CaCl2-type PtO2, bands: hse06, direction: fastest, kelvin: 300, field: 20, length: 50, deformation: 0.5 by ensemble Monte Carlo (on r2SCAN's valleys corrected by HSE06, with an input set by hand) (remark: with an input chosen by hand) -> electron v_d (20 kV/cm) 0.286 10⁷ cm/s, ensemble-averaged electron energy at a field strength of 20 kV/cm 0.046 eV, mean electron velocity over the first 50 nm of travel (E = 20 kV/cm) 0.25 10⁷ cm/s, MC-simulated electron mobility μ_n along the applied field 190 cm2/V·s
Cu2ZnSiSe3S (space group Cm) by ensemble Monte Carlo (on r2SCAN's valleys corrected by HSE06) -> electron v_d (20 kV/cm) 1.392 10⁷ cm/s
CuMg2AlTe4 (space group I-42m) by ensemble Monte Carlo (on r2SCAN's valleys corrected by HSE06) -> electron v_d (20 kV/cm) 0.952 10⁷ cm/s
defect chalcopyrite CdGa2Te4 by ensemble Monte Carlo (on r2SCAN's valleys corrected by HSE06) -> electron v_d (20 kV/cm) 0.35 10⁷ cm/s